HSE06 run on tau-MnAl (space group P4/mmm, No. 123), -0.5% uniaxial strain along [100] (remark: doubtful) finished: volume = 15.2 Å³ per atom
r2SCAN+D4+SOC run on InCu2PSe4 (space group I-42m, No. 121) finished: volume = 23.6 Å³ per atom
PBEsol run on ScSbSe3 (space group P2_1/m, No. 11) finished: volume = 26.5 Å³ per atom
PBEsol run on Ca2CdS3 (space group Immm) finished: volume = 22.8 Å³ per atom